PBEsol gives Fe at the Si position (site 6 of 7) in SnSi7C6Ge2 (space group Pm) (doped with 14.3% iron) a cell length a of 5.815 Å, a unit cell dimension b of 3.174 Å, a c lattice constant of 11.34 Å, a mean dopant-site bond length (CN = 2) of 1.930 Å and a change in cell volume per atom of -1.883 %.